Simulation summary

| Compound | Symmetry | Case | Theory | Remark | Result |
|---|---|---|---|---|---|
| Al₄PtRu₃ | Pmmm, orthorhombic | substitutional germanium impurity at the aluminum site (next to 6 Al, 2 Pt and 6 Ru), 1 in 16 | optB88-vdW | doubtful: it includes the strain energy of another functional's geometry | ΔE_sub 1.2 eV |
| (0001) Co₃Fe₂ surface | R3̄m, rhombohedral | 12.1 Å film | HSE06 hybrid DFT | - | net magnetic moment μ 2.3 Bohr magnetons per atom |
| MgSi₂O₅ | Cmcm, orthorhombic | - | r²SCAN+D3(BJ)-ATM | - | calculated lowest direct bandgap 5.797 eV |
| CaOF | C2/m | N substituting for O, 12.5% N | HSE06 hybrid DFT | - | a-axis lattice constant 6.460 Å; lattice parameter b 3.916 Å; cell parameter along the c axis 6.364 Å; mean dopant–nearest-neighbour distance 1.361 Å; change in average atomic volume 0.711 % |
| Ni₃Co₂As₂ | - | slab model of the (010) surface, about 11 Å thick (on the ordered crystal's own axes), with Mn for the outermost Co | DFT (PBEsol) | - | density of states within about 0.2 eV of the Fermi energy 0.800 states/eV per atom; electron spin polarization in an energy window around EF -2.44 %; maximum atom-resolved spin moment 3.316 μ_B |
| InAlSe2 | P-1 | (010) surface, 10.1 Å film | DFT (PBEsol) | - | ionization potential 5.1 eV |
| Li4La3SbO8 | I4mm | - | r2SCAN meta-GGA | - | cell volume per atom 14 Å^3/atom |
| SnKFI₂ | P2₁/m, monoclinic | free-standing 2D crystal, 1 layer | rVV10 | - | effective mass of electrons 0.36 mₑ |
| Hg₃CdMgS₅ | R3m, rhombohedral | substitutional bromine impurity at the sulfur site (next to 1 Cd and 3 Hg), 1 in 20 | N12 | doubtful: it includes the strain energy of another functional's geometry | ΔE_sub 0.1 eV |
| AgLaMg₂ | F4̄3m, cubic | - | optB88-vdW | - | density of states within about 0.4 eV of the Fermi energy 0.609 states/eV per atom |
| (101̄0) SnLiS₂ surface | R3̄m, rhombohedral | 6.5 Å film | DFT (PBEsol) | - | density of states within about 0.2 eV of the Fermi energy 0.211 states/eV per atom |
| Rh₂YLaGe₄ | C2/m, monoclinic | substitutional tin impurity at the germanium site (site 2 of 3), 1 in 16 | PET-OMAD-S (machine-learned potential) | - | ΔE_sub 0.4 eV |